{"compound": "PbMg2S2Se", "space_group": "Cmc21", "method": "PET-MAD-S 1.6 (machine-learned potential)", "bulk modulus [GPa]": 46}
{"compound": "Cd5ZnTe4Se2", "space_group": "Cm", "method": "Stillinger-Weber (force field)", "bulk modulus [GPa]": 48}